Computed values

BiInSe3 (space group Pnma), (100) surface, 4.9 Å film
functional: WC
remark: doubtful: it includes the strain energy of another functional's geometry
specific surface energy: 0.22 J m-2

Al₂VHf₃C₂ (space group No. 156)
functional: r²SCAN
density of electronic states g(E) within roughly 0.4 eV on either side of the Fermi level: 0.424 states/eV per atom

Ni₁₆RhIr₃W₄ (space group No. 215)
functional: MACE-MPA-0 (machine-learned potential)
polycrystalline transverse sound velocity: 3.217 km/s
ΘD (elastic): 467.4 K

Zn₂AuY₃ (space group No. 123)
functional: PBEsol
volume per atom: 21.9 A^3/atom